Calculated properties

MACE-MPA-0 (machine-learned potential) run on AgIrBa2C (P4/mmm) finished: formation energy = -0.17 eV/atom
DFT (r2SCAN) run on LaEr2Ga (P4/mmm) (remark: doubtful) finished: formation energy = -0.38 eV/atom
DFT (LDA) run on SnInAu (P6_3mc) finished: formation energy = -0.10 eV/atom
PET-OMAD-S (machine-learned potential) run on Mo5Nb3 (P4/mmm) finished: formation energy = -0.11 eV/atom